Computed values

compound, space group, case, functional, remark, result
CaNi2Ga3, Cmcm, -, PBE, -, average volume per atom 16.6 A^3/atom
WMo2ReS8, P3m1, +2% biaxial strain in the (0001) plane, PBE+D3(BJ), doubtful, spin polarization near the Fermi level 19.51 %